{"formula": "SSe3V2", "case": "two-dimensional crystal", "xc": "PET-OMat-S (machine-learned potential)", "E_form [eV/atom]": -0.74}